1. Ti$_5$Sb$_3$N [P6$_3$/mcm]: r2SCAN volume 16.7 Å³/atom
2. CsSnSe$_3$ [P$\bar{1}$]: HSE06 computed band gap 2.07 eV